Calculated properties

Cl-covered Si(110), reaction GeH4(g) + Cl* → H* + GeH3Cl(g) (exchange with a surface group; the two bonds swap partners) at a surface Si atom, 1.25 nm² cell by HSE06-D3(BJ)//r²SCAN+rVV10 (remark: not checked against measurements; includes the strain of a crowded layer) => adsorption energy before reaction, E(adsorbed) − E(separated) -0.22 eV, reaction energy after desorption of the gaseous product, relative to the separated reactants -0.16 eV, energy change from separated reactants to products still adsorbed on the surface -0.49 eV, product desorption energy 0.34 eV